First-principles data

r2SCAN predicts that ordered AgMg0.5Zn0.5As (P-4m2, no. 115) has a formation energy of -0.18 eV per atom.
PBEsol gives omega-phase Ti (+2.4% [1-100] uniaxial strain, lateral dimensions fixed) a mean Fermi velocity of 2.129 10⁵ m/s, an energy relative to the unstrained cell of 5.818 meV/atom and a uniaxial stress, positive in tension of 4.657 GPa.
r2SCAN gives WZnO4 (I4_1/a, no. 88) a theoretical smallest direct gap of 2.655 eV.
HSE06 gives RbAsTe2 (R3m, no. 160) a theoretical smallest direct gap of 1.650 eV.
LDA gives SnSrSe2 (Cm, no. 8) a theoretical band gap of 0.24 eV.
PBEsol gives Zn2CuNiPt2Ti2 (P-4m2, no. 115) a volume of 13.7 Å³ per atom.
r2SCAN predicts that Rh6ZrSc (P4/mmm, no. 123) has a formation energy of -0.70 eV per atom.
HSE06 gives ordered Ge0.5Si5.5C (R3m, no. 160) (uniaxial [0001] strain of -0.8%) a volume of 17.3 Å³ per atom.
HSE06 predicts that SnCo3Fe2 (P-3m1, no. 164) has a transverse speed of sound in a polycrystal of 3.322 km/s and an elastic Debye temperature of 468.1 K.
PBEsol+SOC gives Ge2Si (P-3m1, no. 164) (ε_biax = -0.75% in the (0001) plane) a theoretical smallest direct gap of 0.383 eV.
r2SCAN gives ordered CuIn0.5Ga0.5Se2 (I-4, no. 82) a volume of 23.2 Å³ per atom.
HSE06 gives Hf2GaBi3 (P-4m2) a bulk modulus of 86 GPa.
r2SCAN predicts that WCr3Sb8 (P422, no. 89) has a density of 8.322 g/cm³, a mean distance to the nearest neighbour of 2.875 Å, a lattice constant a of 6.622 Å, a lattice constant c of 5.978 Å, a mean distance from Cr to its 10 nearest neighbours of 2.946 Å and a mean distance from W to its 10 nearest neighbours of 2.882 Å.
PBEsol predicts that Sc6As2PSe3 (C2/m) (+1.2% uniaxial strain along [100]) (remark: without LO-TO splitting) has a highest zone-center phonon frequency of 311 cm⁻¹.
PBEsol predicts that Cs2KBP2 (I4/mmm, no. 139) (remark: doubtful) has a mean electron effective mass of 0.97 electron masses.
r2SCAN gives Ga2PSb (R3m) a lattice constant a of 4.097 Å, a lattice constant c of 20.15 Å, a density of 4.968 g/cm³, a mean distance to the nearest neighbour of 2.438 Å, a shortest distance from Sb to its first shell of neighbours of 2.570 Å and a longest distance from Sb to its first shell of neighbours of 2.649 Å.
PBEsol predicts that NiAs-type TiSe (P63/mmc) (+2% biaxial strain in the (11-20) plane, other dimensions held) (remark: doubtful) has a mean Fermi velocity of 2.405 10⁵ m/s.
PBEsol gives GaIn5As3PSb2 (P1, no. 1) (remark: without LO-TO splitting) a highest zone-center phonon frequency of 302 cm⁻¹.
HISS+SOC gives Nb4Ta3 (I4/mmm, no. 139) a theoretical band gap of 0.00 eV.
r2SCAN predicts that Lu2O2Te (P-3m1, no. 164) (ε_biax = -1% in the (10-10) plane) has a volume of 17.6 Å³ per atom.
r2SCAN predicts that SnZn2AuLa (I4mm, no. 107) (cell parameters taken from SrAuZn2Sn) has a mean distance to the nearest neighbour of 2.785 Å and a mean distance from the La site to its 16 nearest neighbours of 3.525 Å.
AM05+U+SOC gives Ga3GdO6 (R3, no. 146) a mean electron effective mass of 0.28 electron masses.
PBEsol gives Li3PSSe3 (Cm) a formation energy of -0.80 eV per atom.
MEAM (force field) predicts that NiPt7 (Fm-3m, no. 225) (ε_biax = +2% in the (001) plane) (remark: without LO-TO splitting) has a highest zone-center phonon frequency of 202 cm⁻¹.